Computed values

formula & case & theory & remark & QTAIM charge of the attacked Hf center [e] & Bader charge on the leaving O atom [e] & net Bader charge on the reacting molecule's Cl [e] & transferred-H Bader charge [e] \\
\hline
HfAl2O5 in non-crystalline form & reaction Hf-O + HCl → Hf-Cl + H-O of one molecule with one Hf-O bond, one representative 2.27 Å Hf–O bond, attacked Hf bonded to 7 O, leaving O bonded to 3 Al and 1 Hf at 79°, 100° and 125° to the bond, product state & r²SCAN+rVV10 & a learned potential made the glass; other bonds change too; the molecule falls apart with no barrier & 2.60 & -1.51 & -0.78 & 0.64 \\